Simulation summary

The (110) face of Ga7RhO12 [P-1] was studied in DFT-r2SCAN, where its ionisation energy equals 5.95 eV.
Within DFT-r2SCAN, Zn23Cr7TiSnN32 [Cm] is found to have a mean atomic volume of 11.5 Å^3/atom.
The (112) face of GeSi3C4 [I-42m] was studied in r2SCAN+rVV10 (remark: may be polar), where its surface energy γ equals 3.58 J m-2.
Within HSEsol, YOCl [R-3m] is found to have a calculated minimum vertical gap between the valence and conduction bands of 6.23 eV, a density ρ of 3.91 g/cc and a formation energy with respect to competing phases of -107 meV per atom.
Within DFT-r2SCAN, LiMgInF6 [P321] is found to have an E_form of -3.24 eV atom⁻¹.
Within DFT-r2SCAN, a neutral Fe vacancy in Ti2FeCo3GaGe [Cmme] (Fe-rich) is found to have an E_f of 0.29 eV.
Ge5Si3 [P-43m] was studied in r2SCANh, where its mean atomic volume equals 21.6 Å^3/atom.
Within DFT-HSE06, Au17InAl18S36 [Amm2] is found to have a calculated E_g of 1.12 eV.
HfSeS [R3m] was studied in vdW-DF-cx, where its net spin moment equals 0.00 μ_B/atom.
CsTi2TaS6 [P-6c2] was studied in DFT-r2SCAN, where its mean atomic volume equals 26.7 Å^3/atom.
Nd3NS3 [Pnma] was studied in an optimally tuned hybrid (remark: 4f levels left out), where its calculated E_g equals 2.06 eV.
Within DFT-r2SCAN, the (010) face of Ba3ZnO4 [Pmm2] is found to have a surface energy γ of 0.47 J m-2.